DFT results

Formula & Symmetry & Case & Theory & Result \\
\hline
Sn5Fe10Nb3Ti2 & #44 & - & PBEsol+DMFT at 600 K with a fixed double counting & magnetic ions' share of the states at the poorer edge of the gap by DMFT, taken as 0 if there is no gap or a wide band sets it 0.00 % \\
ReTaBaNaO6 & #216 & - & DFT-r2SCAN & largest atomic moment 1.25 μB; magnetisation 0.00 T; size of the spin polarisation at Fermi level 0.00 %; lead of parallel spins over the best other order -198.4 meV per magnetic atom \\
NbSnCoO6 & #4 & - & r2SCAN+U+rVV10 & density 6.38 g/cm³; energy above competing phases 33 meV/atom \\
Ba2Sr3B3O9Br & #20 & - & DFT-r2SCAN & volume 16 Å³/atom \\
Fe6BaK2O11 & #100 & - & r2SCAN+U & shear modulus 30 GPa; Young's modulus 79 GPa \\
Co2Mo2Zr3Si2 & #187 & - & DFT-r2SCAN & volume 16 Å³/atom \\
Mo2V2TaC3 & #139 & - & DFT-PBEsol & density 9.38 g/cm³; energy above competing phases 126 meV/atom; states at Fermi level 0.45 per eV per atom \\
V6Mg7CaO14 & #148 & - & r2SCAN+U & volume 10 Å³/atom \\
(010) BeNa2O2 surface & #12 & - & DFT-r2SCAN & surface energy 0.5 J/m2 \\
IrGaScFeO6 & #156 & - & DFT-r2SCAN & net moment 0.0 μB/atom \\
B5C2 & #9 & - & DFT-r2SCAN & energy of formation 0.0 eV/atom \\
K4AgCuSiF12 & I41md & - & r2SCAN+U+rVV10 & volume 15 Å³/atom \\
Nb12B2N5 & #8 & spin polarization neglected & DFT-r2SCAN & volume 13 Å³/atom \\
(10-10) Pd17La2 surface & #166 & - & DFT-r2SCAN & work function 4.4 eV \\
Sn2ZnCa & #156 & - & DFT-r2SCAN & computed band gap 0.0 eV \\
Bi2CaTeSe3 & #62 & - & DFT-r2SCAN & net moment 0.0 μB/atom \\
SnCr6Ca & #63 & - & DFT-r2SCAN & volume 17 Å³/atom \\
V2O3 & #73 & - & r2SCAN+U & energy above competing phases -45 meV/atom \\
BePdW2O8 & P42/m & - & DFT-r2SCAN & density 3.93 g/cm³; energy above competing phases 109 meV/atom; cohesive energy 5.91 eV/atom \\
Ga3In5Tl3AuCs8 & #148 & - & r2SCAN+rVV10 & net moment 0.0 μB/atom \\
(001) Hg2AuRh3Y2 surface & #65 & - & r2SCAN+rVV10 & surface energy 1.7 J/m2 \\
Cu3Ni9Ge10Si2 & #6 & - & r2SCAN+rVV10 & volume 13 Å³/atom \\
Ti3MgO4 & #148 & - & r2SCAN+U & net moment 0.0 μB/atom \\
NbNF2 & P21/c & - & r2SCAN+rVV10 & density 4.78 g/cm³; energy above competing phases -16 meV/atom; cohesive energy 5.82 eV/atom \\